- LaSc₂O₄ (space group Fd3̄m, No. 227), neutral Sc antisite on the La site, 56-site supercell, all Δμ = 0 relative to the elemental phases: DFT-PBEsol energy of formation -0.03 eV
- BaSr2Pd (space group Cmcm), Hf substituting for Sr, 1 in 12: DFT-HSE06 density of states within about 0.4 eV of the Fermi energy 0.717 states/eV per atom
- MnPbTeO₆(112̄0) (space group P312, No. 149), 10.2 Å thin film: HISS (remark: not the ground state) max. atomic spin moment ms 2.763 μB
- CdZn₅S₂Se₄ (space group P1, No. 1), substitutional Fe on the Zn site (site 5 of 5), 1/10 substitution: DFT-PBEsol energy of substitution 1.62 eV